{"compound": "Hf2ZrSe4Te2", "space_group": "P3m1", "system": "at 3 GPa", "method": "HSE12", "calculated band gap [eV]": 0.00}
{"compound": "Ag₃PSe₄", "space_group": "Pmn2₁", "method": "evGW0@r2SCAN", "calculated band gap [eV]": 1.34}